Within HISS, near-interface oxygen vacancy in a-HfO2/a-In3GaZn2O8 (a-In3GaZn2O8 side, 2.9 Å from interface 1, local coordination 2 Ga + 2 In) (remark: one site in one model; shallow levels aren't counted; includes a wider rearrangement of the stack; a lower structure may be missing) is found to have a stable charge with the Fermi level at the VBM of amorphous In3GaZn2O8 of 2 e and a stable charge with the Fermi level at the CBM of amorphous In3GaZn2O8 of 0.00 e.